First-principles data

ScSbTe3 (space group #160)
functional: r²SCAN+rVV10
magnetic moment per atom: 0.00 μ_B/atom

LaIr4Sn2GeSb9 (space group P1), temperature: 300, bands: hse06, carriers: electrons, doping: 19
functional: AMSET without the carriers' screening of phonons (r²SCAN's bands fitted to HSE06's, with spin-orbit coupling)
Seebeck coefficient calculated with AMSET at 300 K and an electron concentration of 10¹⁹ cm⁻³: -349 uV/K
maximum n-type power factor at 300 K (AMSET): 30.3 μW/(cm K²)
AMSET-calculated best-axis power factor (PF) at 300 K, maximized over electron concentration: 40.1 μW/(cm K²)
AMSET n-type PF_best/PF_worst at 300 K and the optimal doping for the best axis: 2.6
peak n-type ZT at 300 K with an assumed lattice thermal conductivity: 0.50

NiYbSi2 (space group #63)
functional: r²SCAN
theoretical density: 7.48 g/cm³
energy relative to competing phases: -31 meV atom⁻¹
E_coh: 4.77 eV per atom
DOS(E_F): 0.59 per eV per atom

HfO2 (hafnium oxide) (space group #60)
functional: r²SCAN
theoretical density: 9.51 g/cm³
energy relative to competing phases: 27 meV atom⁻¹
E_coh: 7.79 eV per atom
measured: HfO2 (monoclinic, P21/c): cohesive energy 7.81 eV per atom (atomization enthalpy at 298 K, thermochemical cycle); HfO2 (tetragonal, P42/nmc): density 10.01 g/cm³ (high-temperature phase)

RbLuF4 (space group P21/m)
functional: r²SCAN
optical dielectric constant: 2.16
min ω_opt(Γ): 17 cm⁻¹
maximum phonon frequency ω_max at Γ (with NAC): 506 cm⁻¹

ThAsTe2 (space group #63)
functional: r²SCAN+rVV10, from the optical spectrum
Drude plasma frequency: 5.83 eV

Ca2SrBa2Ge2N6 (space group #12)
functional: r²SCAN
formation energy: -0.77 eV per atom

BiPb6TlCs8O12 (space group #1)
functional: HSE
calculated E_g^SOC: 1.79 eV
theoretical density: 6.19 g/cm³
energy relative to competing phases: 4 meV atom⁻¹

Rh2La2O7 (space group #227), double counting: following, bands: r2scan, kelvin: 600
functional: r²SCAN+DMFT at 600 K, paramagnetic, with an assumed rate for phonons
DMFT resistivity at 600 K: 473 μΩ-cm

Be5La4B11O27F (space group #1)
functional: r²SCAN
B_0: 165 GPa

Pd4BH2 (space group #65)
functional: anisotropic Eliashberg theory in r²SCAN
r2SCAN superconducting critical temperature from the anisotropic Eliashberg equations: 0.2 K

SrLa4Pb2GeBi (space group #12)
functional: r²SCAN
B_0: 48 GPa